DFT results

## NdCoSi [P4/nmm]
r²SCAN results
ρλ product along the least favorable axis: 58.9 ×10⁻¹⁶ Ω m²

## Y6IrS5 [C2/m]
r²SCAN results
ρλ product along the least favorable axis: 33.4 ×10⁻¹⁶ Ω m²

## HfNi5Ge [P4/mmm]
r²SCAN results
ρλ product along the least favorable axis: 35.1 ×10⁻¹⁶ Ω m²

## W4Cr [I4/m]
r²SCAN results
ρλ product along the least favorable axis: 9.49 ×10⁻¹⁶ Ω m²

## LaIrSn [Pnma]
r²SCAN results
ρλ product along the least favorable axis: 28.8 ×10⁻¹⁶ Ω m²

## Zr2VPt9 [P4/mmm]
r²SCAN results
ρλ product along the least favorable axis: 33.6 ×10⁻¹⁶ Ω m²
transport spin polarisation: 1 %

## Hf3Pd4Al [P4/mmm]
r²SCAN results
ρλ product along the least favorable axis: 30.1 ×10⁻¹⁶ Ω m²

## Pd8P2S [C2/m]
r²SCAN results
ρλ product along the least favorable axis: 23.3 ×10⁻¹⁶ Ω m²

## Sr3FeSn2O9 [P-3m1]
r2SCAN+U results
ρλ product along the least favorable axis: 230 ×10⁻¹⁶ Ω m²
transport spin polarisation: 100 %

## Ta2Mn5AlB2 [P4/mbm]
r²SCAN results
ρλ product along the least favorable axis: 36.5 ×10⁻¹⁶ Ω m²
transport spin polarisation: 30 %

## TaAuAl2 [P4/mmm]
r²SCAN results
ρλ product along the least favorable axis: 20.2 ×10⁻¹⁶ Ω m²

## Y2ScPt2 [P4/mbm]
r²SCAN results
ρλ product along the least favorable axis: 35.6 ×10⁻¹⁶ Ω m²

## Sr3Pd2 [R-3]
r²SCAN results
ρλ product along the least favorable axis: 49.2 ×10⁻¹⁶ Ω m²

## Na3CmF8 [I4/mmm]
r²SCAN results
ρλ product along the least favorable axis: 830 ×10⁻¹⁶ Ω m²
transport spin polarisation: 100 %

## YPtP [P-6m2]
r²SCAN results
ρλ product along the least favorable axis: 18.7 ×10⁻¹⁶ Ω m²

## SrMg2CrH8 [P-3m1]
r²SCAN results
ρλ product along the least favorable axis: 338 ×10⁻¹⁶ Ω m²
transport spin polarisation: -100 %

## Y4RuIr3 [P4/mmm]
r²SCAN results
ρλ product along the least favorable axis: 18.8 ×10⁻¹⁶ Ω m²

## La3GeSe2 [Immm]
r2SCAN+rVV10 results
ρλ product along the least favorable axis: 31.7 ×10⁻¹⁶ Ω m²

## La6AsTe3S2 [C2/m]
r2SCAN+rVV10 results
ρλ product along the least favorable axis: 57.5 ×10⁻¹⁶ Ω m²

## Sc2Au3Zn [P-3m1]
r²SCAN results
ρλ product along the least favorable axis: 18.2 ×10⁻¹⁶ Ω m²

## Cu2GaSe2S [Cc]
r²SCAN results
ρλ product along the least favorable axis: 31.7 ×10⁻¹⁶ Ω m²

## Ti6Pt5Ga [C2/m]
r²SCAN results
ρλ product along the least favorable axis: 23.1 ×10⁻¹⁶ Ω m²

## Zr9In2Sn [P4/mmm]
r²SCAN results
ρλ product along the least favorable axis: 19.8 ×10⁻¹⁶ Ω m²

## CaMg5Ga2 [Immm]
r²SCAN results
ρλ product along the least favorable axis: 18.7 ×10⁻¹⁶ Ω m²

## Sr2Mg12Al7 [P-3]
r²SCAN results
ρλ product along the least favorable axis: 23.5 ×10⁻¹⁶ Ω m²

## Tm5S7 [C2/m]
r²SCAN results
ρλ product along the least favorable axis: 295 ×10⁻¹⁶ Ω m²

## rutile molybdenum dioxide [P4_2/mnm]
r2SCAN+U results
ρλ product along the least favorable axis: 72.8 ×10⁻¹⁶ Ω m²
transport spin polarisation: 100 %

## YInSn2 [I4/mmm]
r²SCAN results
ρλ product along the least favorable axis: 17.0 ×10⁻¹⁶ Ω m²

## Lu2Mo2C3 [C2/m]
r²SCAN results
ρλ product along the least favorable axis: 48.7 ×10⁻¹⁶ Ω m²

## Pt5HgP [P4/mmm]
r²SCAN results
ρλ product along the least favorable axis: 17.0 ×10⁻¹⁶ Ω m²

## Y3Ir2Sn3 [Cmcm]
r²SCAN results
ρλ product along the least favorable axis: 35.8 ×10⁻¹⁶ Ω m²

## Mg3Ga4Al2 [C2/m]
r²SCAN results
ρλ product along the least favorable axis: 31.5 ×10⁻¹⁶ Ω m²